First-principles data

crystal; space group; functional; nearest-neighbour bond length d(Cu–O) [angstrom]; nearest-neighbour bond length d(Fe–O) [angstrom]; nearest-neighbour bond length d(Na–O) [angstrom]
Na4Cu3FeO8; R-3m, #166; r2SCAN+U; 2.01; 2.04; 2.32